- ordered In0.25Al0.75P (P-43m), Cu dopant on an In site (CuIn), alloy with ordered site occupancies: r²SCAN (remark: this charge state isn't settled) net atomic charge of Cu from Bader analysis, defect charge state +1 0.40 e, net atomic charge of Cu from Bader analysis, defect charge state 0 0.39 e
- ordered Mg0.25Zn0.75Se (P-43m), Cu dopant on a Mg site (CuMg), alloy with ordered site occupancies: r²SCAN net atomic charge of Cu from Bader analysis, defect charge state +1 0.60 e, net atomic charge of Cu from Bader analysis, defect charge state 0 0.58 e, net atomic charge of Cu from Bader analysis, defect charge state -1 0.40 e